DFT results

r2SCAN meta-GGA gives an O atom (bonded to 2 In and 2 Zn; 2.43 Å from the defect) at an O vacancy holding one H (charge -1; as H on metal; the missing O was bonded to 3 In and 1 Zn; nearest metals In at 2.0 Å, In at 2.0 Å, Zn at 2.3 Å, In at 2.7 Å and Zn at 3.2 Å) in amorphous oxide with a metal composition of In:Ga:Zn = 4:2:3 (remark: such values missed their lab check; a learned potential made the glass; it may ionize in a larger cell; metals trap two of the electrons, and in HSE06 such forms are almost never as stable as charge +1) a ¹⁷O quadrupole coupling C_Q (eQV_zz/h) of 3.69 MHz and a quadrupolar asymmetry of 0.63.

LAK on r²SCAN geometries gives an O atom (bonded to 3 Ga; 2.57 Å from the defect) at an O vacancy holding one H (charge +1; as H on metal; the missing O was bonded to 3 Ga; nearest metals Ga at 1.8 Å, Ga at 2.0 Å, Ga at 2.1 Å, Ga at 3.1 Å and Ga at 3.6 Å) in amorphous indium gallium oxide with an atomic In:Ga ratio of 1:5 (remark: such values missed their lab check; a learned potential made the glass) a ¹⁷O quadrupole coupling C_Q (eQV_zz/h) of 4.55 MHz.

r2SCAN meta-GGA gives an O atom (bonded to 3 In and 1 Zn; 3.82 Å from the defect) at interstitial H (charge +1; as a hydroxyl; nearest metals Zn at 2.4 Å, Zn at 2.4 Å, In at 2.5 Å, In at 2.6 Å and Ga at 2.7 Å) in amorphous In-Ga-Zn oxide (In:Ga:Zn = 2:1:2) (remark: such values missed their lab check; a learned potential made the glass) a ¹⁷O quadrupole coupling C_Q (eQV_zz/h) of -1.81 MHz and a quadrupolar asymmetry of 0.62.

r2SCAN meta-GGA predicts that an O atom (bonded to 2 In and 2 Zn; 2.48 Å from the defect) at an O vacancy holding one H (charge -1; as H on metal; the missing O was bonded to 1 In and 3 Zn; nearest metals Zn at 1.9 Å, Zn at 2.1 Å, In at 2.3 Å, Zn at 2.4 Å and Zn at 2.8 Å) in amorphous indium zinc oxide with an atomic In:Zn ratio of 1:2 (remark: such values missed their lab check; a learned potential made the glass; it may ionize in a larger cell; metals trap two of the electrons, and in HSE06 such forms are almost never as stable as charge +1; the sign means little, as η is near 1) has a ¹⁷O quadrupole coupling C_Q (eQV_zz/h) of 1.92 MHz and a quadrupolar asymmetry of 0.96.

HSE06 on r²SCAN geometries predicts that an O atom (bonded to 2 In and 2 Zn; 3.84 Å from the defect) at an O vacancy (charge 0; the missing O was bonded to 1 In, 1 Ga and 2 Zn; nearest metals Zn at 1.8 Å, In at 1.9 Å, Zn at 1.9 Å, Ga at 2.5 Å and Zn at 3.4 Å) in amorphous oxide with a metal composition of In:Ga:Zn = 1:1:2 (remark: such values missed their lab check; a learned potential made the glass) has a ¹⁷O quadrupole coupling C_Q (eQV_zz/h) of -1.23 MHz.

HSE06 on r²SCAN geometries predicts that an O atom (bonded to 1 Ga and 3 Zn; 3.16 Å from the defect) at an O vacancy (charge +2; the missing O was bonded to 1 Ga and 2 Zn; nearest metals Zn at 2.3 Å, Zn at 2.6 Å, Ga at 2.9 Å, Zn at 3.1 Å and Zn at 3.1 Å) in amorphous gallium zinc oxide with an atomic Ga:Zn ratio of 1:2 (remark: such values missed their lab check; a learned potential made the glass) has a ¹⁷O quadrupole coupling C_Q (eQV_zz/h) of -3.50 MHz.

HSE06 on r²SCAN geometries predicts that an O atom (bonded to 4 In; 3.13 Å from the defect) at an O vacancy holding two H (charge 0; as two H on metals; the missing O was bonded to 3 In and 1 Ga; nearest metals In at 2.1 Å, Ga at 2.2 Å, In at 2.3 Å, In at 2.4 Å and In at 3.3 Å) in amorphous indium gallium oxide with an atomic In:Ga ratio of 3:1 (remark: such values missed their lab check; a learned potential made the glass) has a ¹⁷O quadrupole coupling C_Q (eQV_zz/h) of -1.94 MHz.

LAK on r²SCAN geometries gives an O atom (bonded to 1 In and 2 Zn; 3.81 Å from the defect) at two interstitial H from a split H2 (charge 0; as one H on metal and a hydroxyl; the metals nearest to either H are Zn at 1.6 Å, Zn at 2.3 Å, Zn at 2.4 Å, Zn at 2.4 Å and Zn at 2.6 Å) in amorphous indium zinc oxide with an atomic In:Zn ratio of 1:3 (remark: such values missed their lab check; a learned potential made the glass) a ¹⁷O quadrupole coupling C_Q (eQV_zz/h) of 2.23 MHz.

r2SCAN meta-GGA gives an O atom (bonded to 1 In, 1 Ga and 1 Zn; 3.75 Å from the defect) at interstitial H (charge +1; as a hydroxyl; nearest metals Zn at 2.4 Å, In at 2.5 Å, Zn at 2.6 Å, Ga at 2.8 Å and Zn at 3.5 Å) in amorphous In-Ga-Zn oxide (In:Ga:Zn = 1:3:2) (remark: such values missed their lab check; a learned potential made the glass) a ¹⁷O quadrupole coupling C_Q (eQV_zz/h) of 5.40 MHz and a quadrupolar asymmetry of 0.56.

r2SCAN meta-GGA predicts that an O atom (bonded to 2 In and 1 Zn; 2.98 Å from the defect) at an O vacancy with one H 3.5 Å away (charge -1; as H on metal; the missing O was bonded to 1 In and 3 Zn; the metals nearest to the vacant site are In at 1.6 Å, In at 1.8 Å, Zn at 2.0 Å, Zn at 3.6 Å and In at 3.9 Å) in InGaZnO4 (amorphous, quench rate = 270 K/ps) (remark: such values missed their lab check; a learned potential made the glass; metals trap two of the electrons, and in HSE06 such forms are almost never as stable as charge +1; includes a lasting rearrangement of the glass) has a ¹⁷O quadrupole coupling C_Q (eQV_zz/h) of 3.96 MHz and a quadrupolar asymmetry of 0.41.

LAK on r²SCAN geometries gives an O atom (bonded to 2 In and 2 Ga; to 1 In and 2 Ga without the defect; 3.98 Å from the defect) at an O vacancy with two H 3.5 and 4.1 Å away (charge 0; as two H on metals; the missing O was bonded to 1 In and 2 Ga; the metals nearest to the vacant site are Ga at 2.0 Å, In at 2.0 Å, Ga at 2.3 Å, In at 3.0 Å and In at 3.5 Å) in amorphous In-Ga oxide (In:Ga = 1:2) (remark: such values missed their lab check; a learned potential made the glass) a ¹⁷O quadrupole coupling C_Q (eQV_zz/h) of 3.01 MHz.

HSE06 on r²SCAN geometries gives an O atom (bonded to 3 In and 1 Zn; 2.88 Å from the defect) at an O vacancy holding one H (charge -1; as H on metal; the missing O was bonded to 4 In; nearest metals In at 1.7 Å, In at 1.9 Å, In at 2.6 Å, In at 2.6 Å and In at 4.0 Å) in amorphous oxide with a metal composition of In:Ga:Zn = 10:1:1 (remark: such values missed their lab check; a learned potential made the glass; it may ionize in a larger cell; metals trap two of the electrons, and in HSE06 such forms are almost never as stable as charge +1) a ¹⁷O quadrupole coupling C_Q (eQV_zz/h) of 3.17 MHz.

LAK on r²SCAN geometries gives an O atom (bonded to 1 Ga and 2 Zn; 3.98 Å from the defect) at interstitial H (charge +1; as a hydroxyl; nearest metals Ga at 2.4 Å, Zn at 2.5 Å, Ga at 2.5 Å, Ga at 2.6 Å and Zn at 3.3 Å) in amorphous gallium zinc oxide with an atomic Ga:Zn ratio of 2:1 (remark: such values missed their lab check; a learned potential made the glass) a ¹⁷O quadrupole coupling C_Q (eQV_zz/h) of 5.26 MHz.

LAK on r²SCAN geometries predicts that an O atom (bonded to 4 In; 3.36 Å from the defect) at an O vacancy (charge 0; the missing O was bonded to 4 In; nearest metals In at 2.0 Å, In at 2.1 Å, In at 2.3 Å, In at 2.8 Å and In at 3.4 Å) in amorphous In2O3 (remark: such values missed their lab check; a learned potential made the glass; the structure isn't a minimum in HSE06; it may ionize in a larger cell) has a ¹⁷O quadrupole coupling C_Q (eQV_zz/h) of -1.48 MHz.

HSE06 on r²SCAN geometries gives an O atom (bonded to 3 In and 1 Zn; 2.17 Å from the defect) at an O vacancy holding two H (charge +2; as one H on metal and a hydroxyl; the missing O was bonded to 3 In; nearest metals In at 2.0 Å, In at 2.1 Å, In at 2.3 Å, Zn at 3.4 Å and In at 3.6 Å) in amorphous indium zinc oxide with an atomic In:Zn ratio of 5:1 (remark: such values missed their lab check; a learned potential made the glass) a ¹⁷O quadrupole coupling C_Q (eQV_zz/h) of 2.21 MHz.

LAK on r²SCAN geometries gives an O atom (bonded to 1 Ga and 2 Zn; 2.74 Å from the defect) at an O vacancy holding one H (charge +1; as H on metal; the missing O was bonded to 2 Ga and 1 Zn; nearest metals Ga at 1.5 Å, Ga at 2.1 Å, Zn at 2.3 Å, Ga at 3.3 Å and Ga at 3.4 Å) in amorphous Ga-Zn oxide (Ga:Zn = 1:1) (remark: such values missed their lab check; a learned potential made the glass) a ¹⁷O quadrupole coupling C_Q (eQV_zz/h) of -2.61 MHz.

r2SCAN meta-GGA gives an O atom (bonded to 2 Ga and 1 Zn; 3.44 Å from the defect) at two interstitial H from a split H2 (charge 0; as one H on metal and a hydroxyl; the metals nearest to either H are Ga at 1.6 Å, Ga at 2.4 Å, Ga at 2.5 Å, Zn at 2.8 Å and Ga at 3.0 Å) in amorphous gallium zinc oxide with an atomic Ga:Zn ratio of 5:1 (remark: such values missed their lab check; a learned potential made the glass) a ¹⁷O quadrupole coupling C_Q (eQV_zz/h) of 5.46 MHz and a quadrupolar asymmetry of 0.43.

LAK on r²SCAN geometries gives an O atom (bonded to 3 In and 1 Zn at 1.93 to 2.39 Å) in amorphous indium zinc oxide with an atomic In:Zn ratio of 2:1 (defect-free, quenched sample 5) (remark: such values missed their lab check; a learned potential made the glass) a ¹⁷O quadrupole coupling C_Q (eQV_zz/h) of 2.42 MHz.

HSE06 on r²SCAN geometries predicts that an O atom (bonded to 3 In and 1 Zn; 2.76 Å from the defect) at an O vacancy (charge +2; the missing O was bonded to 3 In; nearest metals In at 2.2 Å, In at 2.5 Å, In at 3.1 Å, Ga at 3.5 Å and In at 3.5 Å) in amorphous oxide with a metal composition of In:Ga:Zn = 3:1:1 (remark: such values missed their lab check; a learned potential made the glass) has a ¹⁷O quadrupole coupling C_Q (eQV_zz/h) of 4.00 MHz.

HSE06 on r²SCAN geometries predicts that an O atom (bonded to 2 Ga and 1 Zn; 3.83 Å from the defect) at interstitial H (charge -1; as a hydroxyl; nearest metals Zn at 2.3 Å, In at 2.6 Å, In at 2.6 Å, Zn at 2.9 Å and In at 3.0 Å) in amorphous oxide with a metal composition of In:Ga:Zn = 4:1:1 (remark: such values missed their lab check; a learned potential made the glass; it may ionize in a larger cell; metals trap two of the electrons, and in HSE06 such forms are almost never as stable as charge +1) has a ¹⁷O quadrupole coupling C_Q (eQV_zz/h) of 6.18 MHz.

LAK on r²SCAN geometries predicts that an O atom (bonded to 3 Ga; 2.89 Å from the defect) at an O vacancy (charge +2; the missing O was bonded to 2 Ga and 1 Zn; nearest metals Ga at 2.2 Å, Zn at 2.5 Å, Ga at 2.9 Å, Ga at 3.0 Å and Ga at 3.2 Å) in amorphous oxide with a metal composition of In:Ga:Zn = 1:4:1 (remark: such values missed their lab check; a learned potential made the glass; includes a lasting rearrangement of the glass) has a ¹⁷O quadrupole coupling C_Q (eQV_zz/h) of 5.50 MHz.

HSE06 on r²SCAN geometries predicts that an O atom (of a hydroxyl; neighbours Zn at 1.96 Å (which has 4 O), Zn at 2.13 Å (5 O); H at 0.970 Å; 0.97 Å from the defect) at interstitial H (charge -1; as a hydroxyl; nearest metals Zn at 2.3 Å, Zn at 2.4 Å, Ga at 2.5 Å, Ga at 2.6 Å and Zn at 2.7 Å) in amorphous oxide with a metal composition of In:Ga:Zn = 2:3:1 (remark: such values missed their lab check; a learned potential made the glass; metals trap two of the electrons, and in HSE06 such forms are almost never as stable as charge +1) has a ¹⁷O quadrupole coupling C_Q (eQV_zz/h) of -5.30 MHz and a quadrupolar asymmetry of 0.75.

r2SCAN meta-GGA predicts that an O atom (bonded to 2 In and 1 Zn; 3.15 Å from the defect) at an O vacancy (charge +2; the missing O was bonded to 2 In and 2 Zn; nearest metals In at 2.4 Å, In at 2.5 Å, Zn at 2.6 Å, Zn at 2.6 Å and Zn at 3.4 Å) in amorphous In-Zn oxide (In:Zn = 1:5) (remark: such values missed their lab check; a learned potential made the glass) has a ¹⁷O quadrupole coupling C_Q (eQV_zz/h) of 5.21 MHz and a quadrupolar asymmetry of 0.38.

r2SCAN meta-GGA gives an O atom (bonded to 3 In and 1 Ga; 3.55 Å from the defect) at interstitial H (charge -1; as a hydroxyl; nearest metals In at 2.4 Å, In at 2.5 Å, In at 2.5 Å, In at 2.9 Å and Ga at 3.2 Å) in amorphous indium gallium oxide with an atomic In:Ga ratio of 2:1 (remark: such values missed their lab check; a learned potential made the glass; it may ionize in a larger cell; metals trap two of the electrons, and in HSE06 such forms are almost never as stable as charge +1; includes a lasting rearrangement of the glass) a ¹⁷O quadrupole coupling C_Q (eQV_zz/h) of 3.05 MHz and a quadrupolar asymmetry of 0.77.